- Ag at the Σ9 (221)[1-10] symmetric tilt grain boundary in fcc Cu, one solute atom per 0.77 nm²: r2SCAN (remark: this method missed its lab check) ΔE_seg for the most stable segregation site, bulk Cu substitutional reference (negative = attractive) -0.24 eV